formula & space group & system & method & substitution energy E$_{sub}$ [eV] \\
\hline
Ti2Fe4InAs & R-3m & Pb substituting for In, 1 in 4 & GGA-PBE & 1.21 \\
Na3CaYSe4 & P-43m & Sr substituting for Y, 1 in 4 & GGA-PBEsol & 1.11 \\
Al4P3N & P-43m & C substituting for P, 1 in 12 & GGA-PBE & 1.97 \\
3C-SiC & F-43m & B substituting for Si, 1 in 16 & PET-OMat-S (machine-learned potential) & 2.09 \\